DFT results

When MnFe$_2$Ge$_2$ in Pmma is calculated with DFT-r2SCAN, the shear modulus μ is 71 GPa and the Young's modulus E is 175 GPa.

We ran PBEsol+DMFT at 600 K with a fixed double counting on HP-LaPdSn and found that its magnetic-ion contribution to the states at the poorer edge of the DMFT gap (0 if there is no gap or a wide band sets it) is 0.00 %.